Computed values

According to r2SCAN, Hg3Cd5S7Se [P3m1] (on the lattice of Hg3Zn5S7Se) has a mean nearest-neighbour distance of 2.425 Å and an average distance from the Cd site to its 4 nearest neighbors of 2.432 Å. At the r2SCAN level, an isolated sheet of ordered ZrS$_{0.5}$Se$_{1.5}$ shows a mean nearest-neighbour distance of 2.630 Å, a thickness excluding van der Waals radii of 3.164 Å, a cell parameter a of 3.781 Å, a b of 6.545 Å and an average distance from the Zr site to its 6 nearest neighbors of 2.666 Å. At the HSE06 level, rhombohedral Rb$_2$CaSe$_2$O$_8$ [No. 166] (lattice parameters set to Rb$_2$PbSe$_2$O$_8$ values) shows a mean nearest-neighbour distance of 1.868 Å and an average distance from the Ca site to its 6 nearest neighbors of 2.561 Å. At the r2SCAN level, rhombohedral Cs$_3$In$_3$P$_2$ [No. 166] (lattice parameters set to Cs$_3$Ag$_3$P$_2$ values) shows a mean nearest-neighbour distance of 3.011 Å and an average distance from the In site to its 2 nearest neighbors of 2.746 Å. At the HSE06+D3 level, triclinic C$_6$H$_8$B$_2$O$_4$ [No. 2] (under biaxial strain of +2.4% in the (010) plane, other dimensions fixed) shows a mean nearest-neighbour distance of 1.101 Å, a shortest B–neighbor distance in the first coordination shell of 1.368 Å and a maximum first-shell bond length around boron of 1.570 Å. At the r2SCAN level, MgCd2Zn2O5 [I-4m2] (+1.6% biaxial strain in the (001) plane, other dimensions held) shows a mean nearest-neighbour distance of 2.048 Å, a shortest Cd–neighbor distance in the first coordination shell of 2.216 Å and a maximum first-shell bond length around cadmium of 2.219 Å. According to r²SCAN+D3(BJ), orthorhombic TaPtTe$_5$ [No. 63] (under biaxial strain of +3% in the (010) plane, other dimensions fixed) has a mean nearest-neighbour distance of 2.754 Å, a shortest Ta–neighbor distance in the first coordination shell of 2.852 Å and a maximum first-shell bond length around tantalum of 2.988 Å. At the r2SCAN level, MgZnPt6 [Fm-3m] (-2.4% biaxial strain in the (111) plane, other dimensions held) shows a mean nearest-neighbour distance of 2.699 Å, a shortest Mg–neighbor distance in the first coordination shell of 2.699 Å and a maximum first-shell bond length around magnesium of 2.744 Å. According to r2SCAN, Ni6CuAgGa4 [I4/mmm] (+3% biaxial strain in the (100) plane, other dimensions held) has a mean nearest-neighbour distance of 2.483 Å, a shortest Ag–neighbor distance in the first coordination shell of 2.652 Å and a maximum first-shell bond length around silver of 3.105 Å. According to r2SCAN, rhombohedral Ca$_3$BiO$_6$ [No. 148] (lattice parameters set to Sr$_3$BiO$_6$ values) has a mean nearest-neighbour distance of 2.238 Å and an average distance from the Ca site to its 6 nearest neighbors of 2.474 Å. At the r2SCAN level, rhombohedral Li$_7$BiO$_6$ [No. 146] (lattice parameters set to Li$_7$NbO$_6$ values) shows a mean nearest-neighbour distance of 1.874 Å and an average distance from the Bi site to its 6 nearest neighbors of 2.092 Å. At the HSE06 level, monoclinic Cd$_4$GeSiO$_8$ [No. 10] (lattice parameters set to Cd$_4$SnSiO$_8$ values) shows a mean nearest-neighbour distance of 2.002 Å and an average distance from the Ge site to its 6 nearest neighbors of 1.958 Å. According to r2SCAN, rhombohedral HfCoNiSi$_3$ [No. 160] (under biaxial strain of +1.5% in the (0001) plane, other dimensions fixed) has a mean nearest-neighbour distance of 2.366 Å, a shortest Co–neighbor distance in the first coordination shell of 2.352 Å and a maximum first-shell bond length around cobalt of 2.553 Å. At the HSE06 level, B-Ta2O5 [C2/c] (+2% biaxial strain in the (100) plane, other dimensions held) shows a mean nearest-neighbour distance of 1.890 Å, a shortest O–neighbor distance in the first coordination shell of 1.828 Å and a maximum first-shell bond length around oxygen of 2.197 Å. At the PBEsol level, Ce3LuTe2SeS [Pm] (on the lattice of La3LuTe2SeS) shows a mean nearest-neighbour distance of 2.892 Å and an average distance from the Ce site to its 6 nearest neighbors of 3.058 Å. According to r2SCAN, monoclinic Ni$_2$Cu$_5$ [No. 15] (lattice parameters set to Pd$_2$Cu$_5$ values) has a mean nearest-neighbour distance of 2.567 Å and an average distance from the Ni site to its 12 nearest neighbors of 2.603 Å. According to r2SCAN, hexagonal TiCoSi [No. 189] ([11-20], [0001] shear strain component = +2.25%) has a mean nearest-neighbour distance of 2.392 Å, a shortest Co–neighbor distance in the first coordination shell of 2.312 Å and a maximum first-shell bond length around cobalt of 2.960 Å. At the r2SCAN level, cubic Fe$_3$Se$_4$ (triiron tetraselenide) [No. 227] (remark: not the ground state; doubtful: two programs disagree under PBEsol) shows a mean nearest-neighbour distance of 2.434 Å. At the r2SCAN level, Lu3PbC [Pm-3m] (on the lattice of Lu3SnC) shows a mean nearest-neighbour distance of 2.565 Å and an average distance from the Pb site to its 12 nearest neighbors of 3.351 Å. At the HSE06 level, orthorhombic MgCu$_2$SiSe$_4$ [No. 31] (+1% uniaxial deformation along [010], cell otherwise fixed) shows a mean nearest-neighbour distance of 2.361 Å, a shortest Se–neighbor distance in the first coordination shell of 2.288 Å and a maximum first-shell bond length around selenium of 2.619 Å. At the r2SCAN level, trigonal HfTaNbN$_3$ [No. 156] (lattice parameters set to TiTaNbN$_3$ values) shows a mean nearest-neighbour distance of 2.166 Å and an average distance from the Hf site to its 6 nearest neighbors of 2.176 Å. At the rev-vdW-DF2 level, Ti3VS3Se5 [P3m1] (+3% uniaxial strain along [1-100], other dimensions held) shows a mean nearest-neighbour distance of 2.506 Å, a shortest V–neighbor distance in the first coordination shell of 2.424 Å and a maximum first-shell bond length around vanadium of 2.455 Å. At the r2SCAN level, tetragonal TaTiMoPd [No. 99] ([100], [001] shear strain component = +4.5%) shows a mean nearest-neighbour distance of 2.693 Å, a shortest Mo–neighbor distance in the first coordination shell of 2.676 Å and a maximum first-shell bond length around molybdenum of 3.225 Å. At the r2SCAN level, AlB2-type manganese diboride ([1-100], [0001] shear strain component = +1.12%) shows a mean nearest-neighbour distance of 1.919 Å, a shortest Mn–neighbor distance in the first coordination shell of 2.287 Å and a maximum first-shell bond length around manganese of 2.313 Å.